## TiSnSe4 (P2/m)
PBE results
mean density of states in a window of roughly ±0.2 eV centred on EF: 0.290 states/eV per atom

## TiN(110) surface, film thickness 10.5 Å
PBEsol results
mean density of states in a window of roughly ±0.2 eV centred on EF: 0.449 states/eV per atom

## AlB2-type NbB2 (P6/mmm), (10-11) surface, 8.3 Å film
r²SCAN results
mean density of states in a window of roughly ±0.2 eV centred on EF: 0.232 states/eV per atom

## TiTaC2(110) surface (P4/mmm), film thickness 8.8 Å
LDA results
mean density of states in a window of roughly ±0.2 eV centred on EF: 0.229 states/eV per atom